gaseous LaCl2(SH)⁺, doublet, cation of: dichloro(sulfanyl)lanthanum by ωB97X-D3(BJ) -> Hirshfeld charge on the La atom 1.15 e, least positive Hirshfeld charge on one Cl atom -0.21 e, most positive Hirshfeld charge on one Cl atom -0.16 e, Hirshfeld charge on the sulfanyl ligand 0.22 e, Hirshfeld spin population on the La atom 0.01, lowest Hirshfeld spin population on one Cl atom 0.00
gaseous LaBr2(NH2)⁻, doublet, anion of: amidodibromolanthanum by ωB97X-D3(BJ) -> Hirshfeld charge on the La atom 0.19 e, Hirshfeld charge on each Br atom -0.42 e, Hirshfeld charge on the amido ligand -0.35 e, Hirshfeld spin population on the La atom 0.95, Hirshfeld spin population on each Br atom 0.02, Hirshfeld spin population on the amido ligand 0.02
gaseous LaCp2⁺, singlet, cation of: bis(cyclopentadienyl)lanthanum by ωB97X-D3(BJ) -> Hirshfeld charge on the La atom 0.98 e, Hirshfeld charge on each cyclopentadienyl ligand 0.01 e
gaseous LaCl3(OH2), name: aquatrichlorolanthanum by ωB97X-D3(BJ) -> Hirshfeld charge on the La atom 0.83 e, least positive Hirshfeld charge on one Cl atom -0.35 e, most positive Hirshfeld charge on one Cl atom -0.34 e, Hirshfeld charge on the aqua ligand 0.23 e
gaseous LaH(vinyl)2, name: hydridodivinyllanthanum by ωB97X-D3(BJ) -> Hirshfeld charge on the La atom 0.85 e, Hirshfeld charge on the lone H on the central La -0.28 e, Hirshfeld charge on each vinyl ligand -0.28 e
gaseous La(NH2)2, name: diamidolanthanum by ωB97X-D3(BJ) -> Hirshfeld charge on the La atom 0.59 e, Hirshfeld charge on each amido ligand -0.29 e, Hirshfeld spin population on the La atom 0.97, Hirshfeld spin population on each amido ligand 0.01
gaseous LaMe, name: methyllanthanum by ωB97X-D3(BJ) -> Hirshfeld charge on the La atom 0.29 e, Hirshfeld charge on the methyl ligand -0.29 e
gaseous La(iPr-fmd)2, name: bis(N,N'-diisopropylformamidinato)lanthanum by ωB97X-D3(BJ) -> Hirshfeld charge on the La atom 0.44 e, Hirshfeld charge on each N,N'-diisopropylformamidinato ligand -0.22 e, Hirshfeld spin population on the La atom 0.91, Hirshfeld spin population on each N,N'-diisopropylformamidinato ligand 0.04
gaseous LaFCl2⁻, doublet, anion of: dichlorofluorolanthanum by ωB97X-D3(BJ) -> Hirshfeld charge on the La atom 0.27 e, Hirshfeld charge on the F atom -0.42 e, Hirshfeld charge on each Cl atom -0.43 e, Hirshfeld spin population on the La atom 0.96, Hirshfeld spin population on the F atom 0.01, Hirshfeld spin population on each Cl atom 0.01